TiCoNiZn(110) (space group F4̄3m), 4.1-Å-thick slab
functional: LDA
electron work function: 4.51 eV

ordered Ga₀.₅Al₁.₅NAs (space group Pm)
functional: r2SCAN+SOC
D(E) averaged from about 0.4 eV below to about 0.4 eV above EF: 0.031 states/eV per atom

Hf₂Ti₂VN₅ (space group R3̄m), neutral Hf on the vanadium site, 40-atom supercell, referenced to the pure elements
functional: GGA-PBEsol
E_form: -1.46 eV

Pd₈In(110) (space group I4/mmm), 11.8-Å-thick slab
functional: LDA
D(E) averaged from about 0.2 eV below to about 0.2 eV above EF: 1.301 states/eV per atom

GdPt₂In(101̄0) (space group P6₃/mmc), 7.9-Å-thick slab
functional: HISS
magnetic moment: 1.85 μB/atom

VZrCN (space group R3̄m), neutral Zr on the vanadium site, 32 atoms/cell
functional: r2SCAN+SOC
D(E) averaged from about 0.4 eV below to about 0.4 eV above EF: 0.390 states/eV per atom

ordered Ga₀.₅Al₀.₅P₀.₂₅Sb₀.₇₅(010) (space group Cm), 4.2-Å-thick slab
functional: r²SCAN
ionization energy: 5.37 eV

Cs2AgCuO4 (space group Amm2), neutral Cs vacancy (6-fold site), 32-atom cell
functional: r2SCAN+rVV10
calculated widest DOS gap near the Fermi level EF: 1.298 eV
calculated E_LUMO − E_HOMO: 0.000 eV

ordered In₀.₃₇₅Ga₀.₂₅Al₀.₃₇₅As (space group P222), neutral missing In atom (site 2 of 3), 32-atom supercell, referenced to the pure elements
functional: GGA-PBEsol
E_form: 3.29 eV

KTl(101̄0) (space group P6₃/mmc), 13.9-Å-thick slab
functional: GGA-PBEsol
remark: doubtful
electron work function: 2.44 eV

InGa5P3Sb3 (space group P1)
functional: rev-vdW-DF2
calculated E_LUMO − E_HOMO: 0.092 eV

InAlTe3 (space group R3m), Hg substituting for Al, 1 in 7
functional: HSE
remark: doubtful: the result may have an error that comes from the set-up or the analysis
D(E) averaged from about 0.4 eV below to about 0.4 eV above EF: 0.335 states/eV per atom

Rh₅Pt₄(001) (space group I4/mmm), 3.8-Å-thick slab
functional: r²SCAN
D(E) averaged from about 0.2 eV below to about 0.2 eV above EF: 1.701 states/eV per atom

SiC (space group Cm)
functional: r²SCAN
D(E) averaged from about 0.2 eV below to about 0.2 eV above EF: 0.135 states/eV per atom

ScHfIr2 (space group P4/mmm), (110) surface, 11.0 Å film
functional: optB88-vdW
remark: doubtful: it includes the strain energy of another functional's geometry
surface formation energy: 1.97 J/m2

In2Ga2PSb3 (space group R-3m), (11-20) surface, 7.9 Å film
functional: r²SCAN
electron work function: 4.57 eV

PbCd₂STe₂(112̄0) (space group P3m1), 11.7-Å-thick slab
functional: r²SCAN
calculated direct gap Eg,dir: 1.929 eV

NbI3Br (space group C2/m)
functional: LDA
remark: doubtful: it includes the strain energy of another functional's geometry
heat of formation: -0.94 eV per atom

In2Al3P5 (space group R3m), (11-20) surface, 4.0 Å film
functional: HSE
ionization energy: 6.22 eV

MnPd₃Pt₂ (space group C2)
functional: OFR2
remark: not the ground state; doubtful: it includes the strain energy of another functional's geometry
alloy formation enthalpy from the C2/m parent compounds MnPt₅ and MnPd₅: -30.63 meV atom⁻¹

corundum-type In₂O₃, substitutional Ca impurity at the In site, 1 out of 16
functional: r2SCAN+rVV10
substitutional energy: -0.47 eV

beta′-Mg₉Si₅, substitutional Ca impurity at the Mg site (4-fold site), 1 out of 18
functional: HSE
substitutional energy: -0.47 eV

Mg₂HgS₃ (space group Fdd2), substitutional Sb impurity at the Hg site, 1 out of 4
functional: r²SCAN
lattice parameter a: 8.128 Å
unit-cell edge length b: 24.64 Å
c lattice constant: 11.57 Å
mean dopant–neighbour distance over the 4 closest atoms: 2.800 Å
lattice volume change on a per-atom basis: 1.902 %

CrIrGa₂(110) (space group Fm3̄m), 10.7-Å-thick slab
functional: PET-OMat-S (machine-learned potential)
surface formation energy: 1.01 J/m2